First-principles data

r²SCAN+rVV10 shifted to the HSE06 gap run on C₁₂H₆O₄S₂ (space group P2₁/c, monoclinic) finished: refractive index at 589 nm (at 46° from a) = 2.00, refractive index at 589 nm (along b) = 2.06, refractive index at 589 nm (at 25° from c) = 2.19
r²SCAN+U shifted to the HSE06 gap run on CaCrSi₂O₆ (space group C2/c, monoclinic) finished: refractive index at 589 nm (at 33° from c) = 1.71, refractive index at 589 nm (along b) = 1.73, refractive index at 589 nm (at 49° from a) = 1.76
r²SCAN shifted to the HSE06 gap run on Sr₃Cu₃(PO₄)₄ (space group C2/c, monoclinic) finished: refractive index at 589 nm (at 48° from a) = 1.68, refractive index at 589 nm (along b) = 1.68, refractive index at 589 nm (at 20° from c) = 1.73
r²SCAN shifted to the HSE06 gap run on TlSeO₄ (space group R32, rhombohedral) finished: refractive index at 589 nm (across c) = 1.92, refractive index at 589 nm (along c) = 1.97
r²SCAN shifted to the HSE06 gap run on BaH₂TeO₂F₄ (space group Pmn2₁, orthorhombic) finished: refractive index at 589 nm (along a) = 1.69, refractive index at 589 nm (along b) = 1.71, refractive index at 589 nm (along c) = 1.63
r²SCAN+U shifted to the HSE06 gap run on In₂Nb₆VCl₁₈ (space group R-3, rhombohedral) finished: refractive index at 589 nm (across c) = 2.18, refractive index at 589 nm (along c) = 2.23
r²SCAN+U shifted to the HSE06 gap run on Cu₅Cr₂O₂(PO₄)₄ (space group C2, monoclinic) finished: refractive index at 589 nm (nearly perpendicular to the bc plane) = 1.89, refractive index at 589 nm (along b) = 1.98, refractive index at 589 nm (at 9° from c) = 2.04
r²SCAN shifted to the HSE06 gap run on Y₃Ag₄AsS₈ (space group R-3m, rhombohedral) finished: refractive index at 589 nm (across c) = 3.76, refractive index at 589 nm (along c) = 3.30
r²SCAN+rVV10 shifted to the HSE06 gap run on RbKCaCl4 (space group I4mm) finished: refractive index at 589 nm (across c) = 1.59, refractive index at 589 nm (along c) = 1.60
r²SCAN+rVV10 shifted to the HSE06 gap run on Ca₂AcPaSb₄ (space group P2/m, monoclinic) finished: refractive index at 589 nm (nearly perpendicular to the ab plane) = 3.12, refractive index at 589 nm (along b) = 3.31, refractive index at 589 nm (at 3° from a) = 3.23
r²SCAN+rVV10 shifted to the HSE06 gap run on C9H11ClCu2O10 (space group Cmcm) finished: refractive index at 589 nm (along a) = 1.71, refractive index at 589 nm (along b) = 1.71, refractive index at 589 nm (along c) = 1.47
r²SCAN shifted to the HSE06 gap run on AgBS₂ (space group R3c, rhombohedral) finished: refractive index at 589 nm (across c) = 2.54, refractive index at 589 nm (along c) = 2.11